Calculated properties

According to r²SCAN with HSE06 band edges, a Hg vacancy defect in defect chalcopyrite HgAl2Se4 (space group I-4, tetragonal) (remark: further charges may be stable) has an emission FWHM at 300 K for electron capture in charge state -1 of 0.32 eV.
According to r2SCAN, the (112) surface plane of BaIn4 (space group I4/mmm, tetragonal) (terminated by In over BaIn2) has a surface energy of 0.5 J m⁻².
At the HSE06 level, a random substitutional alloy of Pt0.75Pd0.25S (space group P42/m, tetragonal) shows a computed E_gap of 1.1 eV.
At the DD-RSH-CAM level, a C vacancy defect in 15R-carborundum (space group R3m, rhombohedral) (site 3a at 0 0 0.32) shows a (+2/+1) charge transition level above the VBM of 1.80 eV, a (+2/+1) charge transition level below the CBM of 1.27 eV, a (+1/0) charge transition level above the VBM of 1.92 eV, a (+1/0) charge transition level below the CBM of 1.15 eV, a (0/-1) charge transition level above the VBM of 2.98 eV and a (0/-1) charge transition level below the CBM of 0.09 eV.
According to r2SCAN, the (001) surface of Sr3Pd2Sn4 (space group C2/m) (ending in Sr over Sn) has an electron work function of 3.0 eV.
According to r²SCAN+rVV10, CH4LiN3 (space group P21/c) has a single-layer thickness (outermost atoms, center to center) of 6.30 angstrom, a bulk layer spacing d of 6.97 angstrom and a distance of closest approach between atoms of different layers of 2.17 angstrom.
According to HSE06, the (001) surface of CdZnGe2As4 (space group I-4) (ending in half a plane of As over CdGe, from the bulk band edges) has an ionization potential (IP) of 5.3 eV.
At the r²SCAN with HSE06 band edges level, La at the Ca position in Ca2SiB2O7 (space group P-421m, tetragonal) (in the growth that favours it most) shows a formation energy for E_F in the middle of the band gap of 0.56 eV.